## Mo4S5Se3 in Pm, Pm order with 25% unlike pairs
PBE+D3(BJ) results
ΔE relative to the Pm ordered structure (50% unlike pairs): 4.168 meV atom⁻¹